According to r²SCAN+rVV10, NbI2Br2 (Immm) has an atomic volume of 33 Å³ per atom.